optB88-vdW//rev-vdW-DF2 gives the reaction Si3H8* → SiH3SiH2SiH2* + H* on Ni/Si-terminated NiSi(111) precovered with 1.9 (Cp) per nm² (1.54 nm² cell) (remark: the same calculation in rev-vdW-DF2 missed its lab check on clean surfaces' barriers; getting through the layer probably has a higher barrier; the clean surface's cell may differ in width) a ΔE_TS relative to the clean surface (gas-phase reference for both) of 0.04 eV. r²SCAN+rVV10//rev-vdW-DF2 predicts that the reaction Rh(MeCp)(chd)* → Rh(chd)* + (MeCp)* on Rh(111) precovered with 1.3 (MeCp) per nm² (1.57 nm² cell, chd: 1,3-cyclohexadiene) (remark: the same calculation in rev-vdW-DF2 missed its lab check on clean surfaces' barriers; the clean surface's value is doubtful; the saddle is mainly another motion than the bond's breaking; the slab's lower magnetic state isn't used) has a ΔE_TS relative to the clean surface (gas-phase reference for both) of 0.60 eV. RPBE//rev-vdW-DF2 predicts that OH(ads) → H(ads) + O(ads) on Mo3Si(110) (Si termination) with 11.8 O nm⁻² preadsorbed (A = 1.35 nm²) (remark: the layer has a lower arrangement that the search missed; the surface itself rearranges; the layer rearranges into a higher form than its reference, and a lower one may exist) has a ΔE_TS relative to the clean surface (gas-phase reference for both) of 0.24 eV. RPBE//rev-vdW-DF2 predicts that the reaction NbCl5* + Si* -> NbCl4* + SiCl* on silicon-terminated NbSi2(10-12) precovered with 13.7 Si/nm² (A = 1.53 nm²) (remark: the layer has a lower arrangement that the search missed; the clean surface was searched harder than the layer) has a ΔE_TS relative to the clean surface (gas-phase reference for both) of 0.13 eV. r²SCAN+rVV10//rev-vdW-DF2 predicts that the surface reaction MoF6(ads) + Al(ads) → MoF5(ads) + AlF(ads) on Mo(321) bearing 5.4 preadsorbed Al per nm² (A = 1.11 nm²) (remark: the same calculation in rev-vdW-DF2 missed its lab check on clean surfaces' barriers; the clean surface's value is doubtful; further bonds break past the saddle) has a ΔE_TS relative to the clean surface (gas-phase reference for both) of 0.81 eV. rev-vdW-DF2 predicts that the TiSi2(111) surface reaction SiHCl3* → SiHCl2* + Cl* (C54 structure, Si-terminated slab, 5.9 at./nm² of preadsorbed I) (A = 1.36 nm²) (remark: this method missed its lab check on clean surfaces' barriers; the layer has a lower arrangement that the search missed; the surface itself rearranges; only an estimate, as no saddle converged; it binds differently on the clean surface) has a ΔE_TS relative to the clean surface (gas-phase reference for both) of 1.10 eV. RPBE//rev-vdW-DF2 predicts that the reaction CH3CH2I* → CH3CHI* + H* on Ir(111) precovered with 1.9 (EtCp) per nm² (1.61 nm² cell) (remark: a reactant or product has no intact minimum; the clean surface's cell may differ in width) has a ΔE_TS relative to the clean surface (gas-phase reference for both) of 0.80 eV. RPBE//rev-vdW-DF2 predicts that the reaction Ru(hfac)2(CO)2* → Ru(hfac)2(CO)* + CO* on Ru(0001) precovered with 5.0 O per nm² (1.59 nm² cell, hfac: hexafluoroacetylacetonate) has a ΔE_TS relative to the clean surface (gas-phase reference for both) of 1.24 eV.